When an interstitial boron atom in Ta (P4<sub>2</sub>/mnm) (B<sub>2</sub>H<sub>6</sub>/H<sub>2</sub> atmosphere at 1 bar per gas, in the absence of compound formation) is calculated with r2SCAN+rVV10 on rescaled r2SCAN geometries (remark: the same calculation in r2SCAN missed its lab check on heats of solution; beyond the dilute limit, so only a formal value), the log10 of the solubility in B atoms per host atom (100 °C) is 12.6, the log10 of the solubility in B atoms per host atom (400 °C) is 9.1 and the log10 of the solubility in B atoms per host atom (800 °C) is 7.5.